When Ca2Zn2GeSn (P-6m2, #187) is calculated with DFT (PBEsol), the density is 4.998 g/cm³, the mean distance to the nearest neighbour is 2.767 Å, the lattice constant a is 4.429 Å, the lattice constant c is 7.866 Å and the mean distance from the Ca site to its 12 nearest neighbours is 3.226 Å.

We ran DFT-LDA on CrInTe4 (P2/m, #10) (under uniaxial strain of -4.5% in the [010] direction) and found that its net magnetic moment is 0.00 μB per atom.

When Ta2V2HfCr7Mo4 (I-42m, #121) is calculated with DFT (PBEsol), the density of states within about 0.4 eV of the Fermi level is 0.771 states/eV per atom.

We ran DFT (r2SCAN) on Sr4MgS5 (I4/mmm) and found that its hole mass (harmonic mean over directions) is 0.691 m_e.

We ran DFT (PBEsol) on K2TeO2F4 (I4/m) and found that its mean electron effective mass is 0.90 electron masses.

We ran evGW0@PBEsol on PZT 50/50 (P4/mmm, #123) and found that its theoretical band gap is 2.63 eV.

We ran hybrid DFT (HSE06) on Mo2Re2S3Te5 (P3m1, #156) (under 1.5 GPa pressure) and found that its net magnetic moment is 0.11 μB per atom.

When Ti2Te3 (R-3, #148) is calculated with LDA (VWN), the density of states within about 0.2 eV of the Fermi level is 0.778 states/eV per atom.